Calculated properties

Ni6Al2O9 (space group P-31m), ion: Cu, by: interstitial, directions: 1 / HSE06 (on a learned potential's structures, which DFT didn't relax again where its forces were small, with any size correction from that potential's own relaxations, and in HSE06's lattice) / HSE06-calculated migration energy Em of Cu_i along the easiest route 4.28 eV